When an isolated sheet of zirconium(IV) sulfide (ZrS₂) [R3̄m] (5 layers) is calculated with r²SCAN+D3(BJ), the hole mass (harmonic mean over directions) is 1.984 m_e.